Simulation summary

zinc-blende GaAs in F-43m, Cu on Ga's site, in its lowest form at each charge | HSE06 hybrid DFT | lowest of the three principal elastic dipole components, charge -1, Fermi level pinned to the VBM (positive = lattice dilation) -5.3 eV | middle of the three eigenvalues of the elastic dipole P, charge state q = -1, Fermi level pinned at the VBM, P > 0 for expansion -0.5 eV | highest principal component of the elastic dipole tensor, P_max (charge state -1, Fermi level at the valence band maximum, positive for expansion of the host) -0.5 eV